{"compound": "Zr3Sn4Sb2", "space_group": "C2", "method": "DFT-r2SCAN", "real part of the relative permittivity at 633 nm": 3.8, "ε_2 at 633 nm": 31}
{"compound": "lutetium copper oxide (LuCu6O8)", "space_group": "#225", "method": "DFT-r2SCAN", "real part of the relative permittivity at 633 nm": 2.7, "ε_2 at 633 nm": 5.0}
{"compound": "Rb4CePa3S12", "space_group": "Im-3m", "method": "r²SCAN+rVV10", "real part of the relative permittivity at 633 nm": 8.1, "ε_2 at 633 nm": 2.8}
{"compound": "Cu5InSi", "space_group": "P4/mmm", "method": "DFT-r2SCAN", "real part of the relative permittivity at 633 nm": -9.7, "ε_2 at 633 nm": 8.1}
{"compound": "AsFLaRh", "space_group": "#129", "method": "DFT-r2SCAN", "real part of the relative permittivity at 633 nm": 8.4, "ε_2 at 633 nm": 13}
{"compound": "titanium aluminum silicide (Ti2AlSi3)", "space_group": "#38", "method": "DFT-r2SCAN", "real part of the relative permittivity at 633 nm": 9.0, "ε_2 at 633 nm": 22}
{"compound": "manganese gold sulfide (Mn5AuS8)", "space_group": "#216", "method": "DFT-r2SCAN", "real part of the relative permittivity at 633 nm": 5.6, "ε_2 at 633 nm": 7.9}
{"compound": "Ca4Ag3Bi8 intermetallic", "space_group": "#115", "method": "r²SCAN+rVV10", "real part of the relative permittivity at 633 nm": -10, "ε_2 at 633 nm": 7.5}
{"compound": "BaIn intermetallic", "space_group": "#139", "method": "DFT-r2SCAN", "real part of the relative permittivity at 633 nm": -4.8, "ε_2 at 633 nm": 13}
{"compound": "TbP", "space_group": "Fm-3m", "method": "DFT-r2SCAN", "real part of the relative permittivity at 633 nm": 7.1, "ε_2 at 633 nm": 9.8}
{"compound": "Ca8Mg2Pt intermetallic", "space_group": "#12", "method": "DFT-r2SCAN", "real part of the relative permittivity at 633 nm": -8.0, "ε_2 at 633 nm": 5.8}
{"compound": "La2O2P2PdRh", "space_group": "#115", "method": "DFT-r2SCAN", "real part of the relative permittivity at 633 nm": 8.3, "ε_2 at 633 nm": 4.1}
{"compound": "bismuth iridium sulfide (BiIrS2)", "space_group": "#166", "method": "DFT-r2SCAN", "real part of the relative permittivity at 633 nm": 7.3, "ε_2 at 633 nm": 13}
{"compound": "CaScAu4Al2 intermetallic", "space_group": "#166", "method": "DFT-r2SCAN", "real part of the relative permittivity at 633 nm": -9.7, "ε_2 at 633 nm": 12}
{"compound": "titanium molybdenum carbide (Ti3MoC4)", "space_group": "#166", "method": "DFT-r2SCAN", "real part of the relative permittivity at 633 nm": 6.6, "ε_2 at 633 nm": 14}
{"compound": "MgPtGa5", "space_group": "P4/mmm", "method": "DFT-r2SCAN", "real part of the relative permittivity at 633 nm": -21, "ε_2 at 633 nm": 26}
{"compound": "Ba2Mg intermetallic", "space_group": "#123", "method": "DFT-r2SCAN", "real part of the relative permittivity at 633 nm": -3.0, "ε_2 at 633 nm": 10}
{"compound": "ScPd4Sn", "space_group": "C2/m", "method": "DFT-r2SCAN", "real part of the relative permittivity at 633 nm": 0.10, "ε_2 at 633 nm": 14}
{"compound": "Ba2PdAl3 intermetallic", "space_group": "#194", "method": "DFT-r2SCAN", "real part of the relative permittivity at 633 nm": 2.0, "ε_2 at 633 nm": 15}
{"compound": "Ca2Pd5InAl2 intermetallic", "space_group": "#127", "method": "DFT-r2SCAN", "real part of the relative permittivity at 633 nm": -11, "ε_2 at 633 nm": 12}
{"compound": "Au2InAlSe4", "space_group": "I-4", "method": "r²SCAN+rVV10", "real part of the relative permittivity at 633 nm": 12, "ε_2 at 633 nm": 7.2}
{"compound": "copper palladium selenide (Cu3Pd3Se8)", "space_group": "#166", "method": "DFT-r2SCAN", "real part of the relative permittivity at 633 nm": -1.7, "ε_2 at 633 nm": 20}
{"compound": "ScAgAl2 intermetallic", "space_group": "#123", "method": "DFT-r2SCAN", "real part of the relative permittivity at 633 nm": -1.7, "ε_2 at 633 nm": 18}
{"compound": "Zr2Al", "space_group": "I4/mcm", "method": "DFT-r2SCAN", "real part of the relative permittivity at 633 nm": 3.2, "ε_2 at 633 nm": 19}
{"compound": "C2InSeZr4", "space_group": "#187", "method": "DFT-r2SCAN", "real part of the relative permittivity at 633 nm": 2.8, "ε_2 at 633 nm": 18}
{"compound": "Y3AgAl3Sn2", "space_group": "P-62m", "method": "DFT-r2SCAN", "real part of the relative permittivity at 633 nm": -0.08, "ε_2 at 633 nm": 22}
{"compound": "Pd8ZnP2", "space_group": "C2/m", "method": "DFT-r2SCAN", "real part of the relative permittivity at 633 nm": -4.0, "ε_2 at 633 nm": 17}
{"compound": "AsTe", "space_group": "#2", "method": "r²SCAN+rVV10", "real part of the relative permittivity at 633 nm": 15, "ε_2 at 633 nm": 14}
{"compound": "BaRh3Ga2 intermetallic", "space_group": "#191", "method": "DFT-r2SCAN", "real part of the relative permittivity at 633 nm": -3.3, "ε_2 at 633 nm": 10}
{"compound": "CaAuZnAl2 intermetallic", "space_group": "#44", "method": "DFT-r2SCAN", "real part of the relative permittivity at 633 nm": -8.9, "ε_2 at 633 nm": 18}
{"compound": "LaAgAu2 intermetallic", "space_group": "#225", "method": "DFT-r2SCAN", "real part of the relative permittivity at 633 nm": -4.7, "ε_2 at 633 nm": 12}
{"compound": "HfPt2Au", "space_group": "P4/mmm", "method": "DFT-r2SCAN", "real part of the relative permittivity at 633 nm": 16, "ε_2 at 633 nm": 20}